First-principles data

With r²SCAN+SOC, we obtain for NbTa<sub>2</sub>Si<sub>2</sub>C<sub>5</sub> (#156) a ΔH<sub>f</sub> of -0.08 eV/atom. Calculations on ZnCaGeS<sub>4</sub> (#82) with vdW-DF-cx yield a ΔH<sub>f</sub> of -1.12 eV/atom. With PET-OMat-S (machine-learned potential), we obtain for IrVZr (#74) a ΔH<sub>f</sub> of -0.68 eV/atom. Calculations on LuLiC<sub>2</sub>O<sub>6</sub> (#148) with OFR2 yield a ΔH<sub>f</sub> of -2.13 eV/atom. Calculations on RbLiMgCl4 (I4mm) with HSE06 (remark: doubtful: it includes the strain energy of another functional's geometry) yield a ΔH<sub>f</sub> of -1.89 eV/atom. Calculations on Ba<sub>2</sub>H<sub>3</sub>Br (#164) with PET-OMat-S (machine-learned potential) yield a ΔH<sub>f</sub> of -1.02 eV/atom. Calculations on Al<sub>3</sub>YSi<sub>2</sub>O<sub>10</sub> (#34) with r2SCAN yield a ΔH<sub>f</sub> of -3.19 eV/atom. With HSE06, we obtain for Pt<sub>4</sub>Ru (#166) a ΔH<sub>f</sub> of 0.00 eV/atom. With rVV10, we obtain for PbSnSeTe (#26) a ΔH<sub>f</sub> of -0.40 eV/atom. With PET-MAD-S 1.6 (machine-learned potential), we obtain for Ba<sub>2</sub>As (#139) a ΔH<sub>f</sub> of -1.09 eV/atom. With mBEEF, we obtain for SnTiBa<sub>2</sub>Se<sub>6</sub> (#225) a ΔH<sub>f</sub> of -1.18 eV/atom. Calculations on Ga<sub>2</sub>Ru<sub>2</sub>LaC (#123) with r²SCAN-L (remark: doubtful: it includes the strain energy of another functional's geometry) yield a ΔH<sub>f</sub> of -0.48 eV/atom. With LDA, we obtain for Ga<sub>3</sub>P<sub>3</sub>Te<sub>4</sub>Se<sub>2</sub> (#2) a ΔH<sub>f</sub> of 0.00 eV/atom. With HSE06, we obtain for AlWS<sub>4</sub> (#14) a ΔH<sub>f</sub> of -0.57 eV/atom. With r2SCAN, we obtain for SrRuO4F (C2/m) a ΔH<sub>f</sub> of -1.83 eV/atom. With PBEsol, we obtain for VTaTi<sub>2</sub>C<sub>4</sub> (#166) a ΔH<sub>f</sub> of -0.79 eV/atom.